{"compound": "Rh5Al3", "space_group": "Cmmm", "method": "MACE-MPA-0 (machine-learned potential)", "lowest optical phonon at the zone centre (negative if imaginary) [cm⁻¹]": -30.22}
{"compound": "Nb2Mo3Se10", "space_group": "Cm", "system": "-2.4% biaxial strain in the (001) plane", "method": "rVV10", "volume [Å³/atom]": 20.9}
{"compound": "C11b Cr2Al", "space_group": "I4/mmm", "method": "HLE17", "density of states within about 0.2 eV of the Fermi level [states/eV per atom]": 0.794, "mean Fermi velocity [10⁵ m/s]": 2.920}
{"compound": "tetragonal KGaSnS4 (potassium gallium tin sulfide)", "space_group": "I-4", "method": "PBEsol+D3(BJ)", "remark": "without LO-TO splitting", "top optical phonon [cm-1]": 364}
{"compound": "ZnNiN", "space_group": "P4/mmm", "method": "MACE-MPA-0 (machine-learned potential)", "lowest optical phonon at the zone centre (negative if imaginary) [cm⁻¹]": -72.08}
{"compound": "orthorhombic intermetallic MnFeNi4", "space_group": "Pmmm", "method": "r2SCAN", "theoretical band gap [eV]": 0.00}
{"compound": "hexagonal SrNiO3", "space_group": "P63/mmc", "system": "at 3 GPa", "method": "G0W0+BSE", "remark": "doubtful: the differences between the cells may be largely numerical noise or rounding", "energy of the lowest bright exciton [eV]": 3.474, "onset of strong absorption (10 per μm) [eV]": 3.268}
{"compound": "monoclinic H3PSe4", "space_group": "Cm", "method": "MACE-MPA-0+D3(BJ) (machine-learned potential)", "volume [Å³/atom]": 23.4}
{"compound": "orthorhombic intermetallic Ti3Nb2Ru3", "space_group": "Cmmm", "method": "r2SCAN", "density of states within about 0.2 eV of the Fermi level [states/eV per atom]": 0.704}
{"compound": "rhombohedral Mg2ZrTiO6 (magnesium zirconium titanium oxide)", "space_group": "R3", "system": "-2.4% (11-20) biaxial strain", "method": "HSE06", "theoretical smallest direct gap [eV]": 5.299}
{"compound": "triclinic NaSbV4O12", "space_group": "P-1", "system": "+3% equibiaxial strain in (001), other strain components zero", "method": "HSE06", "theoretical band gap [eV]": 2.56}
{"compound": "monoclinic Pb2W2N5 (lead tungsten nitride)", "space_group": "C2/m", "method": "PBEsol", "mean distance from the Pb site to its 5 nearest neighbours [Å]": 2.664}
{"compound": "BaPt3Cu2", "space_group": "P6/mmm", "system": "+1.2% uniaxial strain along [0001]", "method": "HSE06", "volume [Å³/atom]": 18.3}
{"compound": "Sr2NiPdTe4", "space_group": "C2/m", "method": "PET-OMat-S (machine-learned potential)", "volume [Å³/atom]": 30.8}
{"compound": "rhombohedral copper indium diselenide", "space_group": "R-3m", "system": "+3% (0001) biaxial strain", "method": "mBEEF", "density of states within about 0.2 eV of the Fermi level [states/eV per atom]": 0.460, "mean Fermi velocity [10⁵ m/s]": 4.081}
{"compound": "trigonal ordered MgS0.125Se0.875", "space_group": "P3m1", "system": "-4.5% equibiaxial strain in (0001), other strain components zero", "method": "PBEsol", "hole mass (harmonic mean over directions) [m_e]": 0.711, "energy relative to the unstrained cell [meV/atom]": 40.21, "mean in-plane stress, positive in tension [GPa]": -6.032}